First-principles data

| Crystal | Symmetry | System | Functional | Remark | Relative energy taking the P-3m1 atomic ordering with 29% unlike-species pairs as zero [meV/atom] |
|---|---|---|---|---|---|
| Ge2Au2Te5 | P-3m1 | P-3m1 site ordering, fraction of unlike pairs = 0% | vdW-DF-cx | doubtful: it includes the strain energy of another functional's geometry | 1.004 |
| Ge2Sc2Te5 | P-3m1 | P-3m1 order with 14% unlike pairs | optB88-vdW | doubtful: it includes the strain energy of another functional's geometry | -12.16 |